First-principles data

We ran DFT-PBEsol on cubic Cs2ZnSnCl6 (Fm-3m, #225) and found that its directionally averaged hole effective mass (harmonic mean) is 0.584 m0, its G_VRH is 14.14 GPa, its E_Hill is 37.23 GPa, its elastic modulus C11 is 58.66 GPa and its elastic modulus C12 is 21.36 GPa. We ran DFT-r2SCAN on rhombohedral LaGaIn2O6 (R-3, #148) (remark: doubtful) and found that its directionally averaged hole effective mass (harmonic mean) is 1.818 m0. We ran rVV10 on rhombohedral CaTlSCl (R3m, #160) and found that its directionally averaged hole effective mass (harmonic mean) is 0.648 m0, its G_VRH is 13.60 GPa, its E_Hill is 35.28 GPa, its elastic modulus C11 is 53.60 GPa and its elastic modulus C12 is 20.49 GPa. When orthorhombic Cd2HgZnS4 (Pmm2, #25) is calculated with DFT-r2SCAN (remark: doubtful), the directionally averaged hole effective mass (harmonic mean) is 0.339 m0. We ran r2SCAN+rVV10 on monoclinic MgPb3Sn2Te6 (C2/m, #12) and found that its directionally averaged hole effective mass (harmonic mean) is 0.126 m0. When rhombohedral YAl2CNO (R-3m, #166) is calculated with TASK, the directionally averaged hole effective mass (harmonic mean) is 0.457 m0. When rhombohedral HfSn2S6 (R-3, #148) is calculated with DFT (LDA), the directionally averaged hole effective mass (harmonic mean) is 0.628 m0. When NbRhPb (F-43m) is calculated with rSCAN (remark: doubtful), the directionally averaged hole effective mass (harmonic mean) is 0.446 m0. When orthorhombic Zr3P2O3 (Cmcm, #63) is calculated with r2SCAN+D3(BJ)-ATM (remark: doubtful), the directionally averaged hole effective mass (harmonic mean) is 1.325 m0. We ran DFT-PBEsol on monoclinic CdZn4O5 (C2/m, #12) (remark: doubtful) and found that its directionally averaged hole effective mass (harmonic mean) is 0.776 m0. We ran r2SCAN+D3(BJ)-ATM on B6AsP3Sb2 (P1) and found that its directionally averaged hole effective mass (harmonic mean) is 0.253 m0. When orthorhombic Ga2AlPSb2 (Imm2, #44) is calculated with DFT-r2SCAN, the directionally averaged hole effective mass (harmonic mean) is 0.161 m0. When monoclinic Ca2WO5 (C2/c, #15) is calculated with DFT-r2SCAN, the directionally averaged hole effective mass (harmonic mean) is 2.094 m0, the G_VRH is 62.79 GPa, the E_Hill is 158.3 GPa, the highest zone-center phonon frequency of the computed cell is 904.8 cm⁻¹, the νH is 0.261 and the polycrystalline longitudinal sound velocity is 5.971 km/s. When FrPb2F5 (I4/mmm) is calculated with r2SCAN+SOC, the directionally averaged hole effective mass (harmonic mean) is 1.212 m0. When Pb3SnTe4 (R-3m) is calculated with DFT (LDA) (remark: doubtful), the directionally averaged hole effective mass (harmonic mean) is 0.082 m0. When SnHgS2 (R3m) is calculated with TASK, the directionally averaged hole effective mass (harmonic mean) is 0.772 m0. When CaCd3O4 (Pmmm) is calculated with DFT-HSE06 (remark: doubtful), the directionally averaged hole effective mass (harmonic mean) is 0.735 m0. When rhombohedral BeCdZn2S4 (R3m, #160) is calculated with DFT-r2SCAN, the directionally averaged hole effective mass (harmonic mean) is 0.575 m0. We ran DFT-PBEsol on rhombohedral ScGa2Al2N5 (R3m, #160) and found that its directionally averaged hole effective mass (harmonic mean) is 0.699 m0. We ran DFT-r2SCAN on monoclinic Mg2Nb2S7 (C2/m, #12) and found that its directionally averaged hole effective mass (harmonic mean) is 0.859 m0. When tetragonal Mg4P2O (I4/mmm, #139) is calculated with DFT-PBEsol (remark: doubtful), the directionally averaged hole effective mass (harmonic mean) is 0.539 m0. When cubic Sc4Rh4Te3S (P-43m, #215) is calculated with r2SCAN+D3(BJ)-ATM, the directionally averaged hole effective mass (harmonic mean) is 0.191 m0 and the mixing energy relative to ScRhTe and ScRhS in the F-43m structure is 34.98 meV atom⁻¹. When Ca3NF3 (Pm-3m) is calculated with DFT-PBEsol, the directionally averaged hole effective mass (harmonic mean) is 0.633 m0, the G_VRH is 55.70 GPa, the E_Hill is 135.9 GPa, the elastic modulus C11 is 177.5 GPa and the elastic modulus C12 is 32.38 GPa. When Y2Ag2TeSSe2 (Cm) is calculated with TASK, the directionally averaged hole effective mass (harmonic mean) is 0.475 m0. When hexagonal BaCaPH (P6_3mc, #186) is calculated with mBJ, the directionally averaged hole effective mass (harmonic mean) is 2.215 m0. We ran DFT-r2SCAN on BaCaH2N2 (I41md) (remark: doubtful) and found that its directionally averaged hole effective mass (harmonic mean) is 0.900 m0. We ran DFT-r2SCAN on tetragonal sodium azide (NaN3) (I4/mcm, #140) and found that its directionally averaged hole effective mass (harmonic mean) is 1.499 m0. We ran mBJ on monoclinic Al3PAsSb (Cm, #8) and found that its directionally averaged hole effective mass (harmonic mean) is 0.447 m0. We ran DFT-r2SCAN on trigonal RbHgScF6 (P312, #149) (remark: doubtful) and found that its directionally averaged hole effective mass (harmonic mean) is 6.878 m0. When tetragonal Ag2HgGeS4 (I-4, #82) is calculated with MS1 (remark: doubtful), the directionally averaged hole effective mass (harmonic mean) is 0.964 m0. We ran SG4 on monoclinic BeZnS2 (Cm, #8) and found that its directionally averaged hole effective mass (harmonic mean) is 0.472 m0. We ran mBEEF on BaCaCdP2 (Cmc21) and found that its directionally averaged hole effective mass (harmonic mean) is 0.387 m0.